Calculated properties

When C₁₄H₁₆Cl₂N₂O₆ [P1̄] is calculated with B1WC, the calculated band-gap energy is 2.55 eV.
We ran GGA-PBEsol on ScCo3B2 [P6/mmm] (+0.75% shear strain between [11-20] and [0001]) and found that its calculated band-gap energy is 0.00 eV.
When ordered Ba₀.₂₅Sr₀.₇₅O₂ [Pmm2] (+3.38% shear strain between [001] and [100]) is calculated with DD-r²SCANH, the calculated band-gap energy is 6.02 eV.
We ran N12 on ordered Cd₀.₇₅Zn₀.₂₅S₀.₇₅Te₀.₂₅ [P3m1] (-1% uniaxial strain along [11-20]) and found that its calculated band-gap energy is 0.00 eV.
We ran GGA-PBEsol on Cu₆MgGe [P4/mmm] and found that its calculated band-gap energy is 0.00 eV.
When CsNbS2 [P-6m2] is calculated with HSE06, the calculated band-gap energy is 0.61 eV.
We ran OFR2 on Pt2Ag3 [I4/mmm] and found that its calculated band-gap energy is 0.00 eV.
When Mg3Al2O6 [R3m] is calculated with HSE06, the calculated band-gap energy is 5.42 eV.
When ordered Mg₀.₂₅Zn₀.₅Hg₀.₂₅Se [I4̄] is calculated with HSE12s, the calculated band-gap energy is 2.00 eV.
We ran HSE06 on ordered Rb₀.₅K₀.₅C [Pmm2] and found that its calculated band-gap energy is 4.62 eV.
When CO₂ [Pbcn] (at 3 GPa) is calculated with LDA, the calculated band-gap energy is 7.10 eV.
When MgPbSn₂Te₄ [Imma] (Imma order with 46% unlike pairs) is calculated with GW (G0W0 from r²SCAN), the calculated band-gap energy is 0.40 eV.
When HfVCr₂N₂ [Amm2] is calculated with PBEsol+DMFT, the calculated band-gap energy is 0.00 eV.
When C10H22MgN4O16P4 [P-1] (at 8 GPa) is calculated with HSE06+D3(BJ), the calculated band-gap energy is 5.47 eV.
When BaNiPdP₄ [I4̄m2] (-1.5% uniaxial strain along [100], other dimensions held) is calculated with MS0, the calculated band-gap energy is 0.00 eV.
We ran HSE06 on ordered Ga₀.₅In₀.₅P₀.₅As₀.₅ [Pmm2] and found that its calculated band-gap energy is 1.14 eV.